Ni2AsBr (P-4m2), +1.2% [100] uniaxial strain; AM05+U; ΔE vs. the undeformed cell 0.591 meV/atom; uniaxial stress (tension positive) 0.989 GPa
YAlO3 (R32); r²SCAN; m_e* 0.56 m_0
Zr4Al2CN (P-31m); GGA-PBEsol; formation energy from the elements -0.99 eV atom⁻¹
BaSrTi2O6 (Fm-3m), +1% biaxial strain parallel to (110); rigid-ion Morse (force field); atomic volume 12.6 Å³/atom
CoPdSi2 (P21), -3% uniaxial strain along [010]; GGA-PBEsol; atomic volume 12.1 Å³/atom
GdAg3B (Pm-3m); GGA-PBEsol; net magnetic moment μ 1.43 Bohr magnetons per atom
sarcopside-type Ni3P2O8 (P21/c); mBJ; net magnetic moment μ 0.46 Bohr magnetons per atom
BaVO3 (Pm-3m); HSEsol (remark: doubtful); largest single-site spin moment (m_max) 1.112 μ_B
NaAlH4 (I41/a), -4.5% biaxial strain in the (001) plane; HSE06@PBE; theoretical direct band gap 5.846 eV
MoW2 (Fmmm); GGA-PBEsol; electronic density of states near the Fermi level (within about 0.2 eV) 0.491 states/eV per atom; directionally averaged bare plasma frequency 7.740 eV
KCuVN2 (P-4m2); LDA; net magnetic moment μ 0.10 Bohr magnetons per atom
Ga3AlN4 (P-43m); PET-MAD-S 1.6+D3(BJ) (machine-learned potential) (remark: without LO-TO splitting); highest optical phonon frequency at Γ 716 cm⁻¹